Calculated properties

Task: estimate the r²SCAN+U result for LiCrO2 (P-3m1).
Answer: net magnetic moment 0.00 μB per atom

Q: What does HSE06 give for rutile GeO2 (P42/mnm)?
A: The net magnetic moment is 0.00 μB per atom.

Q: What does r²SCAN+rVV10 give for rhombohedral TaNbGe2As6 (#166)?
A: The net magnetic moment is 0.00 μB per atom.

Task: estimate the r2SCAN result for Y4Ge (I41/amd).
Answer: net magnetic moment 0.00 μB per atom

Task: estimate the r2SCAN result for rhombohedral Al6B (#148).
Answer: net magnetic moment 0.00 μB per atom

Task: estimate the r²SCAN+rVV10 result for hexagonal NiSe (#194).
Answer: net magnetic moment 0.00 μB per atom

Task: estimate the r²SCANh result for rhombohedral TiTaN3 (#161).
Answer: net magnetic moment 0.00 μB per atom

Q: What does r2SCAN give for tetragonal ordered Sn0.6Ge0.4 (#141)?
A: The net magnetic moment is 0.00 μB per atom.

Q: What does r²SCAN+rVV10 give for orthorhombic Cu2Hg2O5 (#33)?
A: The net magnetic moment is 0.00 μB per atom.

Task: estimate the r2SCAN result for tetragonal LaCr2Si2 (#139).
Answer: net magnetic moment 0.00 μB per atom

Q: What does r2SCAN give for tetragonal LaSn3Si3 (#129)?
A: The net magnetic moment is 0.00 μB per atom.

Q: What does r2SCAN give for monoclinic GdCu3O3 (#13)?
A: The net magnetic moment is 0.00 μB per atom.

Task: estimate the r2SCAN result for orthorhombic Ca2MgO3 (#44).
Answer: net magnetic moment 0.00 μB per atom

Task: estimate the r²SCAN+rVV10 result for orthorhombic Sb2S3 (#36).
Answer: net magnetic moment 0.00 μB per atom

Task: estimate the r²SCAN+rVV10 result for monoclinic NiPtS2 (#6).
Answer: net magnetic moment 0.01 μB per atom

Task: estimate the r2SCAN result for orthorhombic Pd8Si (#65).
Answer: net magnetic moment 0.00 μB per atom

Q: What does r²SCAN+U give for monoclinic Cu2NiO2 (#15)?
A: The net magnetic moment is 0.00 μB per atom.

Q: What does r2SCAN give for YNi2Au3 (F-43m)?
A: The net magnetic moment is 0.00 μB per atom.

Q: What does r²SCAN+rVV10 give for tetragonal InNbF8 (#123)?
A: The net magnetic moment is 0.00 μB per atom.

Q: What does r2SCAN give for trigonal MnAs2O6 (#162)?
A: The net magnetic moment is 0.00 μB per atom.

Task: estimate the r2SCAN result for monoclinic CrIrSi2 (#4).
Answer: net magnetic moment 0.25 μB per atom

Q: What does r²SCAN+rVV10 give for monoclinic Ag2Pt3S4 (#14)?
A: The net magnetic moment is 0.00 μB per atom.

Q: What does r2SCAN give for Mn2TaGa (P4/mmm)?
A: The net magnetic moment is 1.05 μB per atom.

Q: What does r2SCAN give for orthorhombic BaB3C2N (#38)?
A: The net magnetic moment is 0.00 μB per atom.